Relaxed structures from a DFT study of SiH2Cl adsorbed on Si-terminated MnP-type RhSi(011) (axes b < a < c) precovered with 8.8 Cl per nm²

They can include metastable forms and reference structures, such as a clean host or a free molecule. Learned potentials proposed many of the starting structures, and made any amorphous part.

A slab (Cl15H2Rh48Si49), relaxed in rev-vdW-DF2 with the first 48 atoms held:
114
Lattice="13.2151 0 0 -5.5688 11.9845 0 0 0 22.5" pbc="T T F"
Si 12.645 1.027 6
Si 5.431 1.414 6
Si 7.949 4.023 6
Si 0.735 4.41 6
Si 3.253 7.019 6
Si 9.255 7.406 6
Si -1.443 10.016 6
Si 4.559 10.403 6
Rh 10.353 0.718 6.726
Rh 1.421 2.201 6.726
Rh 5.657 3.714 6.726
Rh 9.94 5.197 6.726
Rh 0.961 6.71 6.726
Rh 5.244 8.194 6.726
Rh -3.735 9.707 6.726
Rh 0.548 11.19 6.726
Rh 3.475 0.243 6.992
Rh 7.711 1.756 6.992
Rh -1.221 3.239 6.992
Rh 3.015 4.752 6.992
Rh 7.298 6.235 6.992
Rh -1.681 7.748 6.992
Rh 2.602 9.231 6.992
Rh 6.838 10.744 6.992
Si 3.701 2.543 7.718
Si 9.702 2.93 7.718
Si -0.995 5.539 7.718
Si 5.006 5.926 7.718
Si 7.524 8.535 7.718
Si 0.31 8.922 7.718
Si 2.828 11.531 7.718
Si -4.386 11.918 7.718
Si 0.161 2.173 8.795
Si 6.162 2.559 8.795
Si 8.68 5.169 8.795
Si 1.466 5.556 8.795
Si 3.984 8.165 8.795
Si -3.23 8.552 8.795
Si -0.712 11.161 8.795
Si 5.289 11.548 8.795
Rh 6.848 0.35 9.521
Rh 11.084 1.863 9.521
Rh 2.152 3.346 9.521
Rh 6.388 4.859 9.521
Rh -2.544 6.343 9.521
Rh 1.692 7.856 9.521
Rh 5.975 9.339 9.521
Rh -3.004 10.852 9.521
Rh 4.23 1.399 9.799
Rh 8.445 2.936 9.791
Rh -0.48 4.399 9.761
Rh 3.756 5.938 9.786
Rh 8.061 7.404 9.798
Rh -0.941 8.916 9.812
Rh 3.358 10.396 9.795
Rh 7.571 11.92 9.795
Si 9.09 0.73 10.514
Si 1.951 1.064 10.494
Si 4.426 3.72 10.466
Si 10.471 4.075 10.501
Si 5.782 7.066 10.504
Si 8.226 9.719 10.518
Si 1.083 10.053 10.525
Si -0.28 6.686 10.586
Si 5.649 0.408 11.603
Si 11.619 0.805 11.585
Si 0.932 3.457 11.572
Si 6.937 3.811 11.592
Si 9.495 6.416 11.601
Si 2.214 6.809 11.602
Si 4.778 9.399 11.598
Si -2.445 9.803 11.605
Rh 7.605 1.593 12.307
Rh -1.353 3.114 12.27
Rh 2.941 4.609 12.295
Rh 7.185 6.099 12.303
Rh 2.478 9.094 12.321
Rh 6.744 10.579 12.31
Rh 3.349 0.114 12.354
Rh -1.751 7.584 12.372
Rh 0.68 1.153 12.455
Rh 4.989 2.648 12.495
Rh 9.21 4.138 12.476
Rh 4.518 7.139 12.474
Rh 8.827 8.624 12.497
Rh -0.177 10.146 12.508
Rh 4.123 11.628 12.496
Rh 0.332 5.626 12.684
Si 2.713 2.315 13.145
Si 5.156 4.973 13.323
Si 6.588 8.242 13.336
Si -4.274 10.968 13.339
Si 9.794 1.966 13.354
Si -1.981 5.247 13.363
Si 0.436 7.984 13.406
Si 1.891 11.243 13.35
Cl 6.352 1.983 14.399
Cl -0.582 2.061 14.364
H 0.415 4.861 14.358
Si 2.015 4.917 14.396
Cl 8.064 5.14 14.381
Cl -3.02 8.014 14.43
Cl 3.356 8.102 14.405
Cl 5.488 10.943 14.397
Cl -1.332 11.156 14.435
Cl 2.374 2.843 15.333
Cl 9.643 1.982 15.414
Cl 5.106 4.963 15.409
Cl -2.01 5.129 15.438
Cl 6.653 8.142 15.399
Cl -4.386 11.05 15.407
Cl 1.954 11.145 15.413
Cl 0.315 8.002 15.48
H 2.363 5.709 15.59

A slab (Cl15H2Rh48Si49), relaxed in rev-vdW-DF2 with the first 48 atoms held:
114
Lattice="13.2151 0 0 -5.5688 11.9845 0 0 0 22.5" pbc="T T F"
Si 12.645 1.027 6
Si 5.431 1.414 6
Si 7.949 4.023 6
Si 0.735 4.41 6
Si 3.253 7.019 6
Si 9.255 7.406 6
Si -1.443 10.016 6
Si 4.559 10.403 6
Rh 10.353 0.718 6.726
Rh 1.421 2.201 6.726
Rh 5.657 3.714 6.726
Rh 9.94 5.197 6.726
Rh 0.961 6.71 6.726
Rh 5.244 8.194 6.726
Rh -3.735 9.707 6.726
Rh 0.548 11.19 6.726
Rh 3.475 0.243 6.992
Rh 7.711 1.756 6.992
Rh -1.221 3.239 6.992
Rh 3.015 4.752 6.992
Rh 7.298 6.235 6.992
Rh -1.681 7.748 6.992
Rh 2.602 9.231 6.992
Rh 6.838 10.744 6.992
Si 3.701 2.543 7.718
Si 9.702 2.93 7.718
Si -0.995 5.539 7.718
Si 5.006 5.926 7.718
Si 7.524 8.535 7.718
Si 0.31 8.922 7.718
Si 2.828 11.531 7.718
Si -4.386 11.918 7.718
Si 0.161 2.173 8.795
Si 6.162 2.559 8.795
Si 8.68 5.169 8.795
Si 1.466 5.556 8.795
Si 3.984 8.165 8.795
Si -3.23 8.552 8.795
Si -0.712 11.161 8.795
Si 5.289 11.548 8.795
Rh 6.848 0.35 9.521
Rh 11.084 1.863 9.521
Rh 2.152 3.346 9.521
Rh 6.388 4.859 9.521
Rh -2.544 6.343 9.521
Rh 1.692 7.856 9.521
Rh 5.975 9.339 9.521
Rh -3.004 10.852 9.521
Rh 3.754 5.945 9.746
Rh 4.245 1.411 9.789
Rh 8.442 2.931 9.779
Rh -0.478 4.389 9.818
Rh 8.056 7.407 9.797
Rh -0.949 8.923 9.803
Rh 3.364 10.397 9.794
Rh 7.592 11.948 9.829
Si 9.099 0.73 10.5
Si 1.986 1.087 10.485
Si 4.407 3.739 10.48
Si 10.455 4.076 10.497
Si 5.771 7.064 10.5
Si 8.209 9.727 10.517
Si 1.088 10.046 10.51
Si -0.301 6.713 10.56
Si 5.649 0.38 11.598
Si 11.623 0.821 11.623
Si 0.964 3.453 11.596
Si 6.935 3.796 11.585
Si 9.464 6.42 11.594
Si 2.206 6.721 11.635
Si 4.781 9.377 11.606
Si -2.468 9.805 11.597
Rh 3.003 4.522 12.212
Rh 3.334 0.119 12.297
Rh 7.623 1.567 12.29
Rh 7.167 6.082 12.28
Rh 2.467 9.049 12.289
Rh 6.745 10.601 12.331
Rh -1.788 7.605 12.353
Rh 0.669 1.193 12.501
Rh 5.039 2.607 12.457
Rh -1.386 3.101 12.456
Rh 9.204 4.139 12.47
Rh 0.254 5.589 12.543
Rh 4.502 7.108 12.466
Rh 8.803 8.629 12.489
Rh -0.188 10.119 12.483
Rh 4.108 11.578 12.461
Si 9.769 1.931 13.326
Si 2.821 2.29 13.31
Si 6.568 8.224 13.322
Si 1.888 11.193 13.33
Si 5.081 4.941 13.351
Si -2.048 5.343 13.35
Si 0.433 7.926 13.35
Si -4.296 10.963 13.362
H 11.675 3.051 14.081
Cl 6.375 1.947 14.385
Si 0.112 2.498 14.364
Cl 7.947 5.071 14.367
Cl -3.041 8.06 14.419
Cl 3.325 8.061 14.377
Cl 5.501 11.015 14.401
Cl -1.357 11.109 14.383
Cl 0.882 4.45 14.845
Cl 9.763 1.918 15.405
Cl 2.91 2.091 15.413
Cl 4.902 4.96 15.41
Cl -2.176 5.236 15.431
Cl 0.322 7.886 15.42
Cl 6.602 8.136 15.384
Cl -4.4 10.985 15.433
Cl 1.944 11.099 15.393
H -0.27 1.944 15.689

A slab (Cl15H2Rh48Si49), relaxed in rev-vdW-DF2 with the first 48 atoms held:
114
Lattice="13.2151 0 0 -5.5688 11.9845 0 0 0 22.5" pbc="T T F"
Si 12.645 1.027 6
Si 5.431 1.414 6
Si 7.949 4.023 6
Si 0.735 4.41 6
Si 3.253 7.019 6
Si 9.255 7.406 6
Si -1.443 10.016 6
Si 4.559 10.403 6
Rh 10.353 0.718 6.726
Rh 1.421 2.201 6.726
Rh 5.657 3.714 6.726
Rh 9.94 5.197 6.726
Rh 0.961 6.71 6.726
Rh 5.244 8.194 6.726
Rh -3.735 9.707 6.726
Rh 0.548 11.19 6.726
Rh 3.475 0.243 6.992
Rh 7.711 1.756 6.992
Rh -1.221 3.239 6.992
Rh 3.015 4.752 6.992
Rh 7.298 6.235 6.992
Rh -1.681 7.748 6.992
Rh 2.602 9.231 6.992
Rh 6.838 10.744 6.992
Si 3.701 2.543 7.718
Si 9.702 2.93 7.718
Si -0.995 5.539 7.718
Si 5.006 5.926 7.718
Si 7.524 8.535 7.718
Si 0.31 8.922 7.718
Si 2.828 11.531 7.718
Si -4.386 11.918 7.718
Si 0.161 2.173 8.795
Si 6.162 2.559 8.795
Si 8.68 5.169 8.795
Si 1.466 5.556 8.795
Si 3.984 8.165 8.795
Si -3.23 8.552 8.795
Si -0.712 11.161 8.795
Si 5.289 11.548 8.795
Rh 6.848 0.35 9.521
Rh 11.084 1.863 9.521
Rh 2.152 3.346 9.521
Rh 6.388 4.859 9.521
Rh -2.544 6.343 9.521
Rh 1.692 7.856 9.521
Rh 5.975 9.339 9.521
Rh -3.004 10.852 9.521
Rh 8.069 7.409 9.744
Rh 4.232 1.401 9.782
Rh 8.436 2.923 9.757
Rh -0.466 4.399 9.784
Rh 3.743 5.924 9.814
Rh -0.945 8.916 9.782
Rh 3.363 10.394 9.779
Rh 7.574 11.918 9.789
Si 9.103 0.731 10.491
Si 1.955 1.081 10.505
Si 4.411 3.729 10.495
Si 10.473 4.056 10.509
Si -0.275 6.7 10.549
Si 5.787 7.058 10.48
Si 8.226 9.709 10.5
Si 1.087 10.05 10.492
Si 5.639 0.404 11.585
Si 11.644 0.797 11.589
Si 0.963 3.429 11.617
Si 6.953 3.845 11.646
Si 9.439 6.368 11.642
Si 2.202 6.741 11.625
Si 4.769 9.364 11.587
Si -2.461 9.775 11.584
Rh 7.12 6.144 12.205
Rh 3.344 0.077 12.272
Rh 7.629 1.592 12.254
Rh -1.34 3.075 12.319
Rh -1.775 7.569 12.305
Rh 2.459 9.072 12.29
Rh 6.732 10.548 12.293
Rh 4.997 2.603 12.44
Rh 9.227 4.115 12.444
Rh 0.695 1.126 12.468
Rh 2.897 4.525 12.473
Rh 4.477 7.123 12.463
Rh 8.82 8.602 12.469
Rh -0.184 10.136 12.456
Rh 4.125 11.59 12.458
Rh 0.283 5.622 12.665
Si 9.828 1.926 13.291
Si 5.226 4.971 13.329
Si 6.608 8.187 13.336
Si -4.282 10.937 13.329
Si 1.89 11.231 13.312
Si 2.778 2.229 13.352
Si -2.025 5.228 13.367
Si 0.411 7.99 13.356
Cl 6.4 1.966 14.343
H 0.143 5.184 14.275
Cl -0.416 2.142 14.392
Cl -3.013 7.999 14.383
Cl 3.503 8.325 14.363
Cl 5.536 11.004 14.375
Cl -1.352 11.073 14.357
Si 1.857 5.133 14.546
H 2.496 6.355 15.05
Cl 9.67 1.979 15.346
Cl 3.008 1.929 15.382
Cl 5.369 4.914 15.398
Cl -2.278 5.125 15.421
Cl 0.307 8.055 15.428
Cl 6.682 8.12 15.396
Cl -4.396 10.951 15.39
Cl 1.944 11.149 15.374
Cl 1.285 4.326 16.372

A slab (Cl15H2Rh48Si49), relaxed in rev-vdW-DF2 with the first 48 atoms held:
114
Lattice="13.2151 0 0 -5.5688 11.9845 0 0 0 22.5" pbc="T T F"
Si 12.645 1.027 6
Si 5.431 1.414 6
Si 7.949 4.023 6
Si 0.735 4.41 6
Si 3.253 7.019 6
Si 9.255 7.406 6
Si -1.443 10.016 6
Si 4.559 10.403 6
Rh 10.353 0.718 6.726
Rh 1.421 2.201 6.726
Rh 5.657 3.714 6.726
Rh 9.94 5.197 6.726
Rh 0.961 6.71 6.726
Rh 5.244 8.194 6.726
Rh -3.735 9.707 6.726
Rh 0.548 11.19 6.726
Rh 3.475 0.243 6.992
Rh 7.711 1.756 6.992
Rh -1.221 3.239 6.992
Rh 3.015 4.752 6.992
Rh 7.298 6.235 6.992
Rh -1.681 7.748 6.992
Rh 2.602 9.231 6.992
Rh 6.838 10.744 6.992
Si 3.701 2.543 7.718
Si 9.702 2.93 7.718
Si -0.995 5.539 7.718
Si 5.006 5.926 7.718
Si 7.524 8.535 7.718
Si 0.31 8.922 7.718
Si 2.828 11.531 7.718
Si -4.386 11.918 7.718
Si 0.161 2.173 8.795
Si 6.162 2.559 8.795
Si 8.68 5.169 8.795
Si 1.466 5.556 8.795
Si 3.984 8.165 8.795
Si -3.23 8.552 8.795
Si -0.712 11.161 8.795
Si 5.289 11.548 8.795
Rh 6.848 0.35 9.521
Rh 11.084 1.863 9.521
Rh 2.152 3.346 9.521
Rh 6.388 4.859 9.521
Rh -2.544 6.343 9.521
Rh 1.692 7.856 9.521
Rh 5.975 9.339 9.521
Rh -3.004 10.852 9.521
Rh 8.45 2.954 9.741
Rh 4.225 1.394 9.759
Rh -0.462 4.406 9.794
Rh 3.763 5.949 9.836
Rh 8.061 7.4 9.773
Rh -0.947 8.927 9.785
Rh 3.357 10.383 9.842
Rh 7.572 11.925 9.782
Si 9.092 0.742 10.478
Si 1.958 1.073 10.497
Si 4.384 3.716 10.525
Si 10.472 4.062 10.496
Si -0.293 6.726 10.5
Si 5.8 7.07 10.495
Si 8.223 9.719 10.498
Si 1.077 10.074 10.503
Si 5.676 0.45 11.643
Si 11.614 0.785 11.589
Si 0.957 3.404 11.595
Si 6.91 3.757 11.647
Si 9.463 6.379 11.583
Si 2.236 6.815 11.637
Si 4.751 9.356 11.631
Si -2.455 9.786 11.586
Rh 7.699 1.568 12.194
Rh 3.356 0.105 12.264
Rh -1.356 3.064 12.292
Rh 7.169 6.087 12.267
Rh -1.794 7.563 12.279
Rh 6.752 10.551 12.297
Rh 2.897 4.59 12.369
Rh -0.199 10.127 12.443
Rh 0.684 1.13 12.463
Rh 4.964 2.62 12.458
Rh 9.204 4.132 12.457
Rh 0.268 5.601 12.468
Rh 8.831 8.608 12.46
Rh 2.436 9.076 12.493
Rh 4.132 11.568 12.464
Rh 4.496 7.105 12.559
Si 9.766 1.962 13.336
Si 2.721 2.236 13.301
Si -1.951 5.213 13.329
Si 0.354 7.942 13.325
Si 6.618 8.217 13.31
Si -4.265 10.942 13.32
Si 1.849 11.389 13.318
Si 5.115 4.887 13.376
H 2.306 8.968 14.113
Cl -0.459 2.151 14.376
Cl 1.604 4.948 14.399
Cl 8.08 5.151 14.359
Cl -3.026 7.95 14.374
Cl -1.358 11.115 14.352
Cl 5.62 11.175 14.371
Si 3.832 8.119 14.56
H 4.319 9.384 15.122
Cl 9.667 2.005 15.396
Cl 2.845 2.096 15.358
Cl 5.212 4.536 15.41
Cl -1.889 5.126 15.39
Cl 0.196 7.991 15.389
Cl 6.756 8.121 15.399
Cl -4.373 10.95 15.383
Cl 1.74 11.475 15.387
Cl 3.243 7.124 16.252

A slab (Cl15H2Rh48Si49), relaxed in rev-vdW-DF2 with the first 48 atoms held:
114
Lattice="13.2151 0 0 -5.5688 11.9845 0 0 0 22.5" pbc="T T F"
Si 12.645 1.027 6
Si 5.431 1.414 6
Si 7.949 4.023 6
Si 0.735 4.41 6
Si 3.253 7.019 6
Si 9.255 7.406 6
Si -1.443 10.016 6
Si 4.559 10.403 6
Rh 10.353 0.718 6.726
Rh 1.421 2.201 6.726
Rh 5.657 3.714 6.726
Rh 9.94 5.197 6.726
Rh 0.961 6.71 6.726
Rh 5.244 8.194 6.726
Rh -3.735 9.707 6.726
Rh 0.548 11.19 6.726
Rh 3.475 0.243 6.992
Rh 7.711 1.756 6.992
Rh -1.221 3.239 6.992
Rh 3.015 4.752 6.992
Rh 7.298 6.235 6.992
Rh -1.681 7.748 6.992
Rh 2.602 9.231 6.992
Rh 6.838 10.744 6.992
Si 3.701 2.543 7.718
Si 9.702 2.93 7.718
Si -0.995 5.539 7.718
Si 5.006 5.926 7.718
Si 7.524 8.535 7.718
Si 0.31 8.922 7.718
Si 2.828 11.531 7.718
Si -4.386 11.918 7.718
Si 0.161 2.173 8.795
Si 6.162 2.559 8.795
Si 8.68 5.169 8.795
Si 1.466 5.556 8.795
Si 3.984 8.165 8.795
Si -3.23 8.552 8.795
Si -0.712 11.161 8.795
Si 5.289 11.548 8.795
Rh 6.848 0.35 9.521
Rh 11.084 1.863 9.521
Rh 2.152 3.346 9.521
Rh 6.388 4.859 9.521
Rh -2.544 6.343 9.521
Rh 1.692 7.856 9.521
Rh 5.975 9.339 9.521
Rh -3.004 10.852 9.521
Rh 4.23 1.419 9.806
Rh 8.45 2.931 9.79
Rh -0.462 4.401 9.793
Rh 3.75 5.941 9.787
Rh 8.057 7.398 9.79
Rh -0.948 8.924 9.794
Rh 3.36 10.388 9.79
Rh 7.573 11.925 9.792
Si 9.106 0.724 10.481
Si 1.959 1.062 10.515
Si 4.394 3.751 10.472
Si 10.474 4.062 10.51
Si -0.297 6.72 10.512
Si 5.782 7.063 10.514
Si 8.219 9.718 10.511
Si 1.085 10.057 10.506
Si 5.635 0.389 11.605
Si 11.623 0.804 11.598
Si 0.952 3.39 11.597
Si 6.931 3.771 11.605
Si 9.47 6.381 11.594
Si 2.24 6.796 11.601
Si 4.772 9.386 11.596
Si -2.464 9.78 11.595
Rh 3.354 0.087 12.316
Rh 7.582 1.537 12.34
Rh -1.346 3.083 12.301
Rh 2.935 4.565 12.291
Rh 7.172 6.071 12.298
Rh -1.783 7.557 12.308
Rh 2.48 9.081 12.309
Rh 6.734 10.568 12.298
Rh 0.692 1.133 12.481
Rh 4.995 2.6 12.473
Rh 9.198 4.115 12.481
Rh 0.307 5.607 12.479
Rh 4.521 7.13 12.486
Rh 8.814 8.602 12.481
Rh -0.189 10.101 12.468
Rh 4.114 11.614 12.47
Si 5.12 4.928 13.329
Si -1.929 5.228 13.334
Si 0.423 7.938 13.341
Si 6.58 8.226 13.336
Si -4.288 10.932 13.342
Si 1.869 11.248 13.325
Si 9.79 1.946 13.353
Si 2.75 2.219 13.354
Cl -0.471 2.116 14.384
Si 6.412 2.057 14.362
Cl 1.686 4.954 14.383
Cl 8.098 5.188 14.382
Cl -3.025 7.954 14.391
Cl 3.349 8.118 14.396
Cl 5.481 10.944 14.379
Cl -1.389 11.025 14.381
H 5.518 1.153 15.127
H 7.122 2.945 15.304
Cl 9.764 1.929 15.425
Cl 2.772 2.127 15.423
Cl 5.006 4.952 15.405
Cl -1.872 5.123 15.395
Cl 0.309 7.954 15.402
Cl 6.637 8.125 15.398
Cl -4.416 10.948 15.403
Cl 1.923 11.187 15.409

A slab (Cl14Rh48Si48), relaxed in rev-vdW-DF2 with the first 48 atoms held:
110
Lattice="13.2151 0 0 -5.5688 11.9845 0 0 0 22.5" pbc="T T F"
Si 12.645 1.027 6
Si 5.431 1.414 6
Si 7.949 4.023 6
Si 0.735 4.41 6
Si 3.253 7.019 6
Si 9.255 7.406 6
Si -1.443 10.016 6
Si 4.559 10.403 6
Rh 10.353 0.718 6.726
Rh 1.421 2.201 6.726
Rh 5.657 3.714 6.726
Rh 9.94 5.197 6.726
Rh 0.961 6.71 6.726
Rh 5.244 8.194 6.726
Rh -3.735 9.707 6.726
Rh 0.548 11.19 6.726
Rh 3.475 0.243 6.992
Rh 7.711 1.756 6.992
Rh -1.221 3.239 6.992
Rh 3.015 4.752 6.992
Rh 7.298 6.235 6.992
Rh -1.681 7.748 6.992
Rh 2.602 9.231 6.992
Rh 6.838 10.744 6.992
Si 3.701 2.543 7.718
Si 9.702 2.93 7.718
Si -0.995 5.539 7.718
Si 5.006 5.926 7.718
Si 7.524 8.535 7.718
Si 0.31 8.922 7.718
Si 2.828 11.531 7.718
Si -4.386 11.918 7.718
Si 0.161 2.173 8.795
Si 6.162 2.559 8.795
Si 8.68 5.169 8.795
Si 1.466 5.556 8.795
Si 3.984 8.165 8.795
Si -3.23 8.552 8.795
Si -0.712 11.161 8.795
Si 5.289 11.548 8.795
Rh 6.848 0.35 9.521
Rh 11.084 1.863 9.521
Rh 2.152 3.346 9.521
Rh 6.388 4.859 9.521
Rh -2.544 6.343 9.521
Rh 1.692 7.856 9.521
Rh 5.975 9.339 9.521
Rh -3.004 10.852 9.521
Rh 4.238 1.407 9.807
Rh 8.446 2.937 9.79
Rh -0.484 4.387 9.756
Rh 3.756 5.949 9.757
Rh 8.057 7.402 9.794
Rh -0.944 8.932 9.803
Rh 3.362 10.399 9.789
Rh 7.572 11.925 9.8
Si 9.095 0.734 10.516
Si 1.958 1.071 10.489
Si 4.412 3.738 10.485
Si 10.473 4.063 10.52
Si -0.305 6.712 10.52
Si 5.777 7.063 10.507
Si 8.221 9.72 10.518
Si 1.085 10.058 10.521
Si 5.662 0.407 11.611
Si 11.621 0.816 11.61
Si 0.928 3.493 11.598
Si 6.933 3.797 11.596
Si 9.467 6.412 11.597
Si 2.225 6.771 11.646
Si 4.78 9.389 11.598
Si -2.455 9.825 11.608
Rh 2.982 4.56 12.216
Rh 7.636 1.584 12.318
Rh -1.33 3.13 12.317
Rh 7.17 6.084 12.301
Rh -1.789 7.598 12.325
Rh 2.481 9.084 12.29
Rh 6.739 10.571 12.313
Rh 3.357 0.121 12.364
Rh 0.661 1.124 12.432
Rh 5.021 2.636 12.503
Rh 9.211 4.148 12.494
Rh 0.276 5.659 12.483
Rh 4.513 7.129 12.475
Rh 8.817 8.63 12.495
Rh -0.177 10.137 12.503
Rh 4.128 11.601 12.48
Si 2.696 2.364 13.02
Si 9.839 1.97 13.334
Si -1.974 5.268 13.322
Si 0.436 7.939 13.346
Si 6.582 8.235 13.339
Si -4.282 10.965 13.344
Si 1.904 11.227 13.349
Si 5.086 4.965 13.357
Cl 6.395 1.995 14.412
Cl -0.26 2.282 14.405
Cl 8.006 5.114 14.399
Cl -3.029 7.979 14.405
Cl 3.345 8.102 14.379
Cl 5.508 10.976 14.395
Cl -1.323 11.126 14.428
Cl 9.812 1.959 15.393
Cl 4.885 4.941 15.415
Cl -1.817 5.152 15.378
Cl 0.351 7.881 15.409
Cl 6.628 8.133 15.4
Cl -4.378 11.037 15.407
Cl 1.963 11.128 15.409
